crystal, space group, case, theory, result
ferroelectric orthorhombic HfO2, -, Hf-site Ba (BaHf), r²SCAN, "r_min(Ba–O), charge state q = 0 2.32 Å; off-center displacement of Ba (charge state 0) 0.23 Å; r_min(Ba–O), charge state q = -1 2.33 Å; off-center displacement of Ba (charge state -1) 0.24 Å; r_min(Ba–O), charge state q = -2 2.32 Å; off-center displacement of Ba (charge state -2) 0.17 Å"
ZnInGaO4, R3m, Ba on In's site, r²SCAN, "r_min(Ba–O), charge state q = 0 2.42 Å; off-center displacement of Ba (charge state 0) 0.42 Å; r_min(Ba–O), charge state q = -1 2.49 Å; off-center displacement of Ba (charge state -1) 0.48 Å"
MgAl2O4 spinel, Fd-3m, Ba on Mg's site, DD-RSH-CAM, "r_min(Ba–O), charge state q = +4 2.29 Å; off-center displacement of Ba (charge state +4) 0.91 Å; r_min(Ba–O), charge state q = +3 2.31 Å; off-center displacement of Ba (charge state +3) 0.88 Å; r_min(Ba–O), charge state q = +2 2.33 Å; off-center displacement of Ba (charge state +2) 0.55 Å"